[r2SCAN+U] bixbyite-type Fe₂O₃: formation enthalpy = -1.66 eV/atom [observed: Fe2O3 (R-3c): formation enthalpy -823 kJ/mol (298 K)]
[r²SCAN] ScZr (P-6m2): bulk modulus B_0 = 75 GPa
[r²SCAN] CaB₂C₂ (001) surface (I4/mcm, No. 140) (remark: may be polar): E_surf = 1.88 J/m²
[G0W0 from r2SCAN] ilmenite MgSnO₃: offset of the lowest direct bandgap above the fundamental bandgap in one-shot GW before excitonic corrections = 0.22 eV